{"compound": "InAlPSb", "space_group": "P-4m2", "method": "r2SCAN", "bulk modulus [GPa]": 62}
{"compound": "lead sulfide (PbS)", "space_group": "I4/mmm", "method": "HSE06", "median of the optical transition energies [eV]": 3.363}
{"compound": "NbMoTe4", "system": "nanosheet", "method": "r2SCAN", "work function Φ [eV]": 5.05}
{"compound": "Ni3Pd2Al", "space_group": "C2/m", "system": "in the Ni3Cu2Al lattice", "method": "HSE06", "calculated band gap Eg [eV]": 0.00}
{"compound": "Mg4Pt2GaSn", "space_group": "P-6m2", "method": "r2SCAN", "mean atomic volume [Å3/atom]": 18.6}
{"compound": "ZrWN2", "space_group": "P-6", "system": "(0001) plane strained biaxially by -2%", "method": "r2SCAN", "calculated band gap Eg [eV]": 0.00}
{"compound": "Ba2PbBr3I3", "space_group": "P-62c", "method": "HSE06", "ΔHf [eV/atom]": -1.82}
{"compound": "In2AlSe4", "space_group": "I-42m", "method": "r2SCAN", "mean atomic volume [Å3/atom]": 29.6}